Computed values

Q: What does DFT (PBEsol) give for AlB2As3 in I-4m2, #119 (5 GPa) (remark: without LO-TO splitting)?
A: The highest zone-center phonon frequency is 676 cm⁻¹.

Task: estimate the GLLB-SC result for NbFeSb in F-43m, #216 (-3% (001) biaxial strain).
Answer: calculated smallest direct gap 1.903 eV

Q: What does DFT (PBEsol) give for K2CdSiTe4 in I-42m (+3.6% shear strain between [110] and [001])?
A: The calculated smallest direct gap is 0.998 eV.

Q: What does PET-OMAD-S (machine-learned potential) give for In2SbAlAs4 in R3m, #160?
A: The volume is 27.9 Å³ per atom.

Task: estimate the DFT (PBEsol) result for CdZn3SeTe3 in Amm2, #38 (remark: doubtful).
Answer: static dielectric constant 11.6

Q: What does r2SCAN+D3(BJ) give for VSCl in C2/m?
A: The net magnetic moment is 0.67 μB per atom.

Task: estimate the r2SCAN+SOC result for ZrInSn in Cmcm, #63.
Answer: formation energy -0.43 eV per atom

Task: estimate the rev-vdW-DF2 result for AlPSiSe in P3m1, #156.
Answer: mean electron effective mass 0.46 electron masses

Q: What does r2SCAN meta-GGA give for delafossite ScCuO2 in R-3m, #166 (+0.5% (11-20) biaxial strain)?
A: The energy relative to the unstrained cell is 0.678 meV/atom and the mean in-plane stress, positive in tension is 1.702 GPa.

Q: What does SevenNet-0 (machine-learned potential) give for BeZn2Ge3As6 in C2, #5 (remark: without LO-TO splitting)?
A: The highest zone-center phonon frequency is 425 cm⁻¹.

Q: What does MACE-MPA-0 (machine-learned potential) give for Ti4GaN2S in P-6m2, #187?
A: The lowest optical phonon at the zone centre (negative if imaginary) is 104.0 cm⁻¹.

Task: estimate the SevenNet-0 (machine-learned potential) result for Co3PtN in Pm-3m, #221.
Answer: lowest optical phonon at the zone centre (negative if imaginary) 116.4 cm⁻¹